Calculated properties

At the HSE06+rVV10 on r2SCAN+rVV10 geometries level, one Ga atom on defect-free freestanding single-layer 1H-MoSe2 (adsorbed state, 81-atom supercell of the sheet) (remark: the spin state depends on the k-mesh) shows a top filled electronic level, measured from the vacuum level on the side where the atom sits of -4.05 eV and a lowest unoccupied eigenvalue aligned to the electrostatic vacuum potential on the atom's side of -3.65 eV.